- N3W2, point defect S_N (3-fold site) in a sheet, substituted fraction x = 1/21: GGA-PBEsol near-Fermi-level density of states (DOS, window half-width ≈ 0.4 eV) 0.341 states/eV per atom
- Rh5Ru4 [I4/mmm]: SOGGA near-Fermi-level density of states (DOS, window half-width ≈ 0.4 eV) 1.017 states/eV per atom
- FeNi7Pd2 [P2/m], point defect Cu_Pd, substituted fraction x = 1/6: GGA-PBEsol near-Fermi-level density of states (DOS, window half-width ≈ 0.4 eV) 1.256 states/eV per atom, spin polarization near EF -55.11 %, total magnetic moment per cell 22.64 Bohr magnetons, largest single-site spin moment (m_max) 2.768 Bohr magnetons
- SiZnZr2 [C2]: HSE near-Fermi-level density of states (DOS, window half-width ≈ 0.4 eV) 0.473 states/eV per atom